Ca-doped wurtzite AlN with 6.25% cation substitution and compensating N vacancies on 2.08% of N sites, 0 GPa, Al45Ca3N47 quasirandom supercell, single configuration by DFT (LDA) (remark: not checked against measurements) => lattice parameter a 3.131 Å, unit-cell edge c 4.958 Å
layer-ordered B-substituted AlN (layered hexagonal, no buckling allowed, 25 cation% B in total, all in alternate basal planes), unstrained Al36B12N48 supercell by DFT (LDA) (remark: not checked against measurements) => lattice parameter a 3.239 Å, unit-cell edge c 3.991 Å